DFT results

- m-ZrO$_{2}$, complex of tantalum substituting for zirconium and nitrogen substituting for oxygen, charge -1, spin 1/2, on the O site with 4 Zr at a mean 2.21 Å, about C1 symmetry, nucleus: Zr with 7 O at 2.05 to 2.29 Å, 3.48 Å from the atom with the most spin: PBEsol on HSE06 geometries (remark: hardly checked against measurements for such a metal; the isotropic part lacks core polarization) b(⁹¹Zr) (axial hf coupling, A∥ = a + 2b) 0.72 MHz